First-principles data

compound & case & theory & remark & O K-edge absorption intensity at the top of peak 1 of 2 (as a cross section) [Mb] & O K-edge XANES peak height (absolute cross section, 2nd of 2 peaks) [Mb] \\
\hline
amorphous InGaZnO4 (cooled at 3 K/ps) & O atom (neighbours In at 2.16 Å (which has 6 O), In at 2.18 Å (6 O), In at 2.19 Å (6 O); 3.76 Å from the defect) at an O vacancy (charge 0; the missing O was bonded to 2 Ga and 1 Zn; nearest metals Zn at 1.4 Å, Ga at 1.6 Å, Ga at 2.6 Å, Ga at 3.2 Å and Zn at 3.5 Å), 1 eV broadening, energy scale calibrated to ZnO's measured peak & LAK with a full core hole on r²SCAN geometries & not checked against measurements; a learned potential made the glass & 1.08 & 0.76 \\